PBEsol+D3 gives Bi2Sb2Se3TeS2 (Pm) (remark: doubtful: it includes the strain energy of another functional's geometry) an energy of mixing from Bi2Sb2Se3Te3 and Bi2Sb2Se3S3 in the R3m structure of 3.920 meV/atom.